DD-RSH-CAM gives Mg₃WO₆ in #148 a computed widest DOS gap near the Fermi level E_F of 6.357 eV and a computed energy gap between occupied and unoccupied states of 6.357 eV.

DD-RSH-CAM gives neutral Sc on the Ga site (Sc_{Ga}) (site 1 of 4) in ScGa₄AlN₆ in #156 (36-atom supercell) a computed widest DOS gap near the Fermi level E_F of 4.164 eV and a computed energy gap between occupied and unoccupied states of 4.164 eV.

HSE06 hybrid DFT gives Se substituting for P (site 4 of 6) in GaAl2P3 in Pm (1 in 12) a computed widest DOS gap near the Fermi level E_F of 1.947 eV and a computed energy gap between occupied and unoccupied states of 0.000 eV.

DD-r2SCANH gives a substitutional N impurity at the O site (N_{O}) (site 1 of 4) in K₂PbO₂ in #2 (1-in-16 replacement) a computed widest DOS gap near the Fermi level E_F of 3.612 eV, a computed energy gap between occupied and unoccupied states of 3.612 eV, a net magnetic moment of the simulation cell (spin only) of 1 Bohr magnetons and a highest spin moment of any atom of 0.814 Bohr magnetons.